Computed values

KTiON (I212121); G0W0 from r2SCAN; calculated minimum direct band gap (G0W0+SOC) 4.07 eV; calculated offset of the smallest direct gap above the band gap in G0W0 with SOC 0.01 eV
CsZnIn2As3 (P42/mmc); G0W0 from r2SCAN (with r2SCAN's spin-orbit coupling added); calculated minimum direct band gap (G0W0+SOC) 0.35 eV; calculated offset of the smallest direct gap above the band gap in G0W0 with SOC 0.00 eV
ZnBeO2 (Pna21); G0W0 from r2SCAN (with r2SCAN's spin-orbit coupling added); calculated minimum direct band gap (G0W0+SOC) 5.67 eV; calculated offset of the smallest direct gap above the band gap in G0W0 with SOC 0.00 eV
HgMoTe2 (P63/mmc); G0W0 from r2SCAN (with r2SCAN's spin-orbit coupling added); calculated minimum direct band gap (G0W0+SOC) 1.11 eV; calculated offset of the smallest direct gap above the band gap in G0W0 with SOC 0.14 eV
K3BiO (P21/m); G0W0 from r2SCAN (with r2SCAN's spin-orbit coupling added); calculated minimum direct band gap (G0W0+SOC) 1.43 eV; calculated offset of the smallest direct gap above the band gap in G0W0 with SOC 0.03 eV
lithium stannate (Li2SnO3) (C2/c); G0W0 from r2SCAN (with r2SCAN's spin-orbit coupling added); calculated minimum direct band gap (G0W0+SOC) 5.47 eV; calculated offset of the smallest direct gap above the band gap in G0W0 with SOC 0.08 eV
chalcopyrite BeSnAs2; G0W0 from r2SCAN (with r2SCAN's spin-orbit coupling added); calculated minimum direct band gap (G0W0+SOC) 1.63 eV; calculated offset of the smallest direct gap above the band gap in G0W0 with SOC 0.21 eV
selenium trioxide (SeO3) (R-3); G0W0 from r2SCAN (with r2SCAN's spin-orbit coupling added); calculated minimum direct band gap (G0W0+SOC) 5.30 eV; calculated offset of the smallest direct gap above the band gap in G0W0 with SOC 0.28 eV
CsAg2VSe3S (C2); G0W0 from r2SCAN (with r2SCAN's spin-orbit coupling added); calculated minimum direct band gap (G0W0+SOC) 1.88 eV; calculated offset of the smallest direct gap above the band gap in G0W0 with SOC 0.24 eV
ThGeS4 (I41/a); G0W0 from r2SCAN (with r2SCAN's spin-orbit coupling added); calculated minimum direct band gap (G0W0+SOC) 2.15 eV; calculated offset of the smallest direct gap above the band gap in G0W0 with SOC 0.32 eV
MgIn2N2 (R-3m); G0W0 from r2SCAN (with r2SCAN's spin-orbit coupling added); calculated minimum direct band gap (G0W0+SOC) 1.07 eV; calculated offset of the smallest direct gap above the band gap in G0W0 with SOC 0.06 eV
Be2B7N7Te2 (P3); G0W0 from r2SCAN (with r2SCAN's spin-orbit coupling added); calculated minimum direct band gap (G0W0+SOC) 3.64 eV; calculated offset of the smallest direct gap above the band gap in G0W0 with SOC 0.63 eV
SrPbS2 (P4/mmm); G0W0 from r2SCAN (with r2SCAN's spin-orbit coupling added); calculated minimum direct band gap (G0W0+SOC) 0.94 eV; calculated offset of the smallest direct gap above the band gap in G0W0 with SOC 0.00 eV
Pb3GeO5 (Pmc21); G0W0 from r2SCAN (with r2SCAN's spin-orbit coupling added); calculated minimum direct band gap (G0W0+SOC) 3.27 eV; calculated offset of the smallest direct gap above the band gap in G0W0 with SOC 0.04 eV
ZnGaGeAs3 (C2221); G0W0 from r2SCAN (with r2SCAN's spin-orbit coupling added); calculated minimum direct band gap (G0W0+SOC) 1.06 eV; calculated offset of the smallest direct gap above the band gap in G0W0 with SOC 0.00 eV
Cd3Zn2TeSe4 (Imm2); G0W0 from r2SCAN (with r2SCAN's spin-orbit coupling added); calculated minimum direct band gap (G0W0+SOC) 1.49 eV; calculated offset of the smallest direct gap above the band gap in G0W0 with SOC 0.00 eV
niobium tetrachloride (NbCl4) (I4/mmm); G0W0 from r2SCAN (with r2SCAN's spin-orbit coupling added); calculated minimum direct band gap (G0W0+SOC) 1.88 eV; calculated offset of the smallest direct gap above the band gap in G0W0 with SOC 0.02 eV
CaSnTe2 (R-3m); G0W0 from r2SCAN (with r2SCAN's spin-orbit coupling added); calculated minimum direct band gap (G0W0+SOC) 1.49 eV; calculated offset of the smallest direct gap above the band gap in G0W0 with SOC 0.00 eV
Pb2Ge(SeO3)4 (P21/c); G0W0 from r2SCAN (with r2SCAN's spin-orbit coupling added); calculated minimum direct band gap (G0W0+SOC) 5.40 eV; calculated offset of the smallest direct gap above the band gap in G0W0 with SOC 0.15 eV
MgAl6As4Se4 (F-43m); G0W0 from r2SCAN (with r2SCAN's spin-orbit coupling added); calculated minimum direct band gap (G0W0+SOC) 2.56 eV; calculated offset of the smallest direct gap above the band gap in G0W0 with SOC 0.00 eV
ZnInGaSnN4 (I-4); G0W0 from r2SCAN (with r2SCAN's spin-orbit coupling added); calculated minimum direct band gap (G0W0+SOC) 1.29 eV; calculated offset of the smallest direct gap above the band gap in G0W0 with SOC 0.00 eV
Cs2KGaSb2 (Ibam); G0W0 from r2SCAN (with r2SCAN's spin-orbit coupling added); calculated minimum direct band gap (G0W0+SOC) 1.64 eV; calculated offset of the smallest direct gap above the band gap in G0W0 with SOC 0.01 eV
Ca3PbSe4 (P2/c); G0W0 from r2SCAN (with r2SCAN's spin-orbit coupling added); calculated minimum direct band gap (G0W0+SOC) 3.45 eV; calculated offset of the smallest direct gap above the band gap in G0W0 with SOC 0.11 eV
Mg4Zn2As2Te3 (I-4m2); G0W0 from r2SCAN (with r2SCAN's spin-orbit coupling added); calculated minimum direct band gap (G0W0+SOC) 1.26 eV; calculated offset of the smallest direct gap above the band gap in G0W0 with SOC 0.00 eV
Sr4AsI5 (P2/m); G0W0 from r2SCAN (with r2SCAN's spin-orbit coupling added); calculated minimum direct band gap (G0W0+SOC) 3.24 eV; calculated offset of the smallest direct gap above the band gap in G0W0 with SOC 0.11 eV
AgZn2GaTe4 (I-42m); G0W0 from r2SCAN (with r2SCAN's spin-orbit coupling added); calculated minimum direct band gap (G0W0+SOC) 1.63 eV; calculated offset of the smallest direct gap above the band gap in G0W0 with SOC 0.00 eV
Li3Mg2Be2Al3S10 (P21); G0W0 from r2SCAN; calculated minimum direct band gap (G0W0+SOC) 6.08 eV; calculated offset of the smallest direct gap above the band gap in G0W0 with SOC 0.00 eV
Al3BC (Pnma); G0W0 from r2SCAN; calculated minimum direct band gap (G0W0+SOC) 1.41 eV; calculated offset of the smallest direct gap above the band gap in G0W0 with SOC 0.30 eV
Cs4ZnSe3 (P213); G0W0 from r2SCAN (with r2SCAN's spin-orbit coupling added); calculated minimum direct band gap (G0W0+SOC) 4.01 eV; calculated offset of the smallest direct gap above the band gap in G0W0 with SOC 0.05 eV
Ca2RuCl6 (C2/m); G0W0 from r2SCAN (with r2SCAN's spin-orbit coupling added); calculated minimum direct band gap (G0W0+SOC) 3.91 eV; calculated offset of the smallest direct gap above the band gap in G0W0 with SOC 0.00 eV
Pb2YSbO6 (P21/c); G0W0 from r2SCAN (with r2SCAN's spin-orbit coupling added); calculated minimum direct band gap (G0W0+SOC) 3.98 eV; calculated offset of the smallest direct gap above the band gap in G0W0 with SOC 0.03 eV
LiHg2InS4 (I-4); G0W0 from r2SCAN (with r2SCAN's spin-orbit coupling added); calculated minimum direct band gap (G0W0+SOC) 2.05 eV; calculated offset of the smallest direct gap above the band gap in G0W0 with SOC 0.00 eV